DFT results

Cu2SbPS6 (#8); PBE0-1/3 (remark: doubtful: it includes the strain energy of another functional's geometry); mixing enthalpy with respect to C2/m CuPS3 and C2/m CuSbS3 6.901 meV per atom